DFT results

Q: What does rev-vdW-DF2 give for an ordered monolayer of the thiol C11H24S (R-SH → RS* + ½ H2, R = undecyl) on clean RuAl(110) (3.19 molecules per nm², 2 per cell) (remark: this kind of calculation missed its lab check; r2SCAN+rVV10's magnetism here may be an artefact; such changes were mostly too negative)?
A: The change in work function on coating is -1.04 eV.

Task: estimate the BEEF-vdW on rev-vdW-DF2 geometries result for an ordered monolayer of the carboxylic acid C13H26O2 (R-COOH → RCOO* + ½ H2, R = dodecyl) on clean nickel (111) surface (4.81 molecules per nm², 1 per cell) (remark: this kind of calculation missed its lab check; such changes were mostly too negative).
Answer: change in work function on coating -1.35 eV

Task: estimate the BEEF-vdW on rev-vdW-DF2 geometries result for an ordered monolayer of the amine C18H39N (R-NH2 → RNH2*, R = octadecyl) on clean rutile TiO2(110) slab (2.61 molecules per nm², 1 per cell) (remark: this kind of calculation missed its lab check; sensitive to the slab's thickness; such changes were mostly too negative).
Answer: change in work function on coating (the step in the vacuum level, with no band bending) -1.82 eV

Task: estimate the r2SCAN+rVV10 on rev-vdW-DF2 geometries result for an ordered monolayer of the phosphonic acid C2H7O3P (R-PO(OH)2 → RPO3H* + H*, R = ethyl, H* on a surface anion) on clean AlN(10-10) (2.59 molecules per nm², 2 per cell) (remark: this kind of calculation missed its lab check; such changes were mostly too negative; protons moved, so the layer isn't quite the equation's product).
Answer: change in work function on coating (the step in the vacuum level, with no band bending) 0.69 eV

Task: estimate the rev-vdW-DF2 result for an ordered monolayer of the alcohol C4H10O (R-OH → RO* + ½ H2, R = butyl) on clean iridium (111) surface (3.93 molecules per nm², 1 per cell) (remark: this kind of calculation missed its lab check; such changes were mostly too negative).
Answer: change in work function on coating -1.10 eV

Task: estimate the r2SCAN+rVV10 on rev-vdW-DF2 geometries result for an ordered monolayer of the phosphonic acid C12H11O3P (R-PO(OH)2 → RPO3H* + ½ H2, R = biphenyl-4-yl) on bare Au(111) (3.92 molecules per nm², 2 per cell) (remark: this kind of calculation missed its lab check; such changes were mostly too negative; without the herringbone reconstruction).
Answer: change in work function on coating -0.78 eV

Q: What does optB88-vdW on rev-vdW-DF2 geometries give for an ordered monolayer of the carboxylic acid C13H10O2 (R-COOH → RCOO* + H*, R = biphenyl-4-yl, H* on a surface anion) on clean rutile SnO2(110) slab (3.11 molecules per nm², 2 per cell) (remark: this kind of calculation missed its lab check; sensitive to the slab's thickness; such changes were mostly too negative)?
A: The change in work function on coating (the step in the vacuum level, with no band bending) is -2.12 eV.

Q: What does optB88-vdW on rev-vdW-DF2 geometries give for an ordered monolayer of the amine C8H19N (R-NH2 → RNH2*, R = octyl) on clean rhenium (0001) surface (5.08 molecules per nm², 1 per cell) (remark: this kind of calculation missed its lab check; such changes were mostly too negative; noisy by about 0.05 eV)?
A: The change in work function on coating is -3.07 eV.